Computed values

[r2SCAN+D3(BJ)] monoclinic MgAs2O6 (C2/m) (remark: without LO-TO splitting): highest zone-center phonon = 969 cm-1
[PET-OMAD-S (machine-learned potential)] monoclinic Lu4S2TeSeH4 (C2/m): bulk modulus = 83 GPa
[r²SCAN] monoclinic ordered Mg0.5Zn0.5Se0.5Te0.5 (Cc): formation energy = -0.96 eV/atom
[DFT-LDA] trigonal W2CrSe4Te2 (P3m1), -3.6% [0001] uniaxial strain (remark: not the ground state; doubtful): calculated band gap = 0.59 eV
[r²SCAN] orthorhombic SnS (Pnma), (100) plane strained biaxially by +2%: calculated band gap = 1.43 eV [observed: unstrained SnS (orthorhombic, Pnma): band gap 1.1 eV (approximate)]
[GGA-PBEsol] tetragonal Mg2IrSi2 (P4/mbm) (remark: doubtful: the cell is unstable against strain in DFT): elastic constant C11 = 188.0 GPa, elastic constant C12 = 219.9 GPa, elastic constant C13 = 39.21 GPa, elastic constant C33 = 183.4 GPa, elastic constant C44 = 26.25 GPa
[HSE] tetragonal ordered Y2Si0.5Ge0.5S (I-4m2): volume = 23.2 Å³/atom
[BEEF-vdW] Al7P4As3 (R3): volume = 22.0 Å³/atom
[LDA (VWN)] Co2PdPt5 (I4/mmm), +2.4% uniaxial strain along [001]: magnetic moment = 0.70 μB/atom
[HSE] cubic CuSn2 (Fm-3m) (remark: doubtful): density of states within about 0.2 eV of the Fermi level = 0.452 states/eV per atom, mean Fermi velocity = 11.92 10⁵ m/s
[GGA-PBEsol] trigonal B2Al4P5As (P3m1), (0001) plane strained biaxially by -0.75%: volume = 17.6 Å³/atom
[GGA-PBEsol] trigonal ordered Mg0.5Cd0.5S0.5Se0.5 (P3m1): volume = 25.3 Å³/atom
[r²SCAN] rhombohedral La2Sc2InN5 (R3m) (remark: doubtful): hole mass (harmonic mean over directions) = 0.880 m_e
[mBEEF] orthorhombic ordered Ta0.5Nb0.5GeSi (Amm2): density of states within about 0.2 eV of the Fermi level = 0.284 states/eV per atom
[GGA-PBEsol] rhombohedral ordered Ba0.5Ca0.5S (R-3m), under biaxial strain of +1.6% in the (0001) plane, other dimensions fixed (remark: without LO-TO splitting): highest zone-center phonon = 235 cm-1
[r²SCAN] tetragonal PtRh3 (P4/mmm): density of states within about 0.2 eV of the Fermi level = 1.299 states/eV per atom, mean Fermi velocity = 4.269 10⁵ m/s, Drude plasma energy (mean over directions) = 8.277 eV, Drude plasma energy (in the basal plane) = 8.555 eV, Drude plasma energy (along c) = 7.691 eV, resistivity times mean free path, ρλ (mean over directions) = 4.149 10⁻¹⁶ Ω m²
[GGA-PBEsol] trigonal ordered Rb0.5Na0.5AgSe (P-3m1) (remark: without LO-TO splitting): highest zone-center phonon = 171 cm-1
[PET-OMAD-S (machine-learned potential)] orthorhombic ordered Ge0.5Si0.5O2 (Cmmm), at p = 4 GPa: volume = 8.5 Å³/atom
[HSE] rhombohedral Na2ZnO2 (R-3m): electron effective mass = 0.28 m_e
[DFT-LDA] hexagonal TaSnSe2 (P-6m2), uniaxial ε_[1-100] = -2.25%, ε_⊥ = 0: calculated band gap = 0.00 eV
[GFN1-xTB (tight binding)] trigonal VTi2SiC4 (P3m1): lowest optical phonon at the zone centre (negative if imaginary) = 75.42 cm⁻¹
[GGA-PBEsol] tetragonal LuScTa2O8 (I-4m2) (remark: without LO-TO splitting): highest zone-center phonon = 948 cm-1
[SCAN] hexagonal HfWS2Te2 (P-6m2) (remark: doubtful: it includes the strain energy of another functional's geometry): formation energy = -0.79 eV/atom
[QSGW] Ba2AlBiO6 (Fm-3m): calculated band gap = 2.41 eV
[r2SCAN0] cristobalite-type PNO (I2_12_12_1): calculated band gap = 7.90 eV
[optPBE-vdW] trigonal BiSbSSe2 (P3m1): volume = 29.0 Å³/atom
[PET-OMat-S (machine-learned potential)] ScGaAl2N4 (Pm): bulk modulus = 167 GPa
[Stillinger-Weber (force field)] tetragonal Zn3S2Te (I-4m2), under biaxial strain of +3.6% in the (001) plane, other dimensions fixed: energy relative to the unstrained cell = 36.63 meV/atom, mean in-plane stress, positive in tension = 6.438 GPa
[r²SCAN] Zr3SiO (Cmcm): lowest optical phonon at the zone centre (negative if imaginary) = 127.4 cm⁻¹
[r²SCAN] hexagonal Zr4AgSnC2 (P-6m2): resistivity at 300 K = 44.1 μΩ cm
[r²SCAN] rhombohedral Ba2AgCuAl6 (R-3m): volume = 23.6 Å³/atom
[r²SCAN] rhombohedral Be3CdSeTe3 (R3m): density = 5.184 g/cm³, mean distance to the nearest neighbour = 2.419 Å, lattice constant a = 4.051 Å, lattice constant c = 40.65 Å, mean distance from the Cd site to its 4 nearest neighbours = 2.747 Å